Computed values

(001) D1a Ni4W surface, 3.6 Å film by DFT (PBE) -> electronic DOS in a window of about ±0.2 eV centered on the Fermi energy 1.241 states/eV per atom
PbSnSi4C3Ge3 [Cm] by r2SCAN meta-GGA (remark: doubtful: it includes the strain energy of another functional's geometry) -> mixing enthalpy with respect to Cm Sn2Si4C3Ge3 and Cm Pb2Si4C3Ge3 105.8 meV atom⁻¹
Si2CGe [P3m1], neutral Ge-on-Si antisite (4-fold site), 36-atom cell, from the pure elements by r2SCAN meta-GGA -> energy of formation 0.57 eV
AlGaInAs3 [P3m1], neutral As on the In site, 24-atom cell, from the pure elements by r2SCAN meta-GGA -> energy of formation 1.87 eV
(010) SnSiO4 surface [P21212], 9.8 Å film by r2SCAN meta-GGA -> ionisation energy 7.38 eV
YInSc4N6 [Cmmm], neutral In-on-Sc antisite (site 2 of 2), 24-atom cell, from the pure elements by SevenNet-l3i5 (machine-learned potential) -> energy of formation 4.48 eV
Ca4Si5Ge3 [R3m] by r2SCAN meta-GGA -> E_form -0.47 eV per atom
W2TaSi6 [C2/m], Sc replacing Ta, 1 in 5 by r2SCAN meta-GGA -> electronic DOS in a window of about ±0.4 eV centered on the Fermi energy 0.199 states/eV per atom
PdNa2H4 [I4/mmm] by HSE06@PBE -> calculated bandgap 3.48 eV
(110) In surface [I4/mmm], 17.1 Å film by DFT (PBE) -> average nearest-neighbor distance 3.309 Å, film thickness t from the outermost nuclear positions 14.25 Å
TlBiSe2 [R-3m], neutral Se vacancy, 28-atom cell, from the pure elements by PET-OMat-S (machine-learned potential) -> energy of formation 1.88 eV
Sn2SiGe3 [P3m1], neutral vacant Sn site (site 1 of 4), 36-atom cell by DFT (PBE) (remark: doubtful) -> total spin moment per cell 0.206 Bohr magnetons, maximum atom-resolved spin moment 0.018 Bohr magnetons
Pd3Pt5Ge4Si4 [Cm] by PET-OMAD-S (machine-learned potential) -> cell volume per atom 15.4 Å³/atom
hexagonal Rb3Sb [P63/mmc], Ge substituting for Sb, 1 in 6 by AM05 (remark: doubtful: it includes the strain energy of another functional's geometry) -> substitution energy E_sub 2.21 eV
Al2PAs [P3m1], neutral P-on-Al antisite (site 3 of 6), 48-atom cell by HSE06 hybrid DFT -> calculated largest E_g near the Fermi energy 0.442 eV, calculated E_LUMO − E_HOMO 0.442 eV
Si4C2SnGe [I-4] by DFT-LDA -> θ_D from elastic constants 601.0 K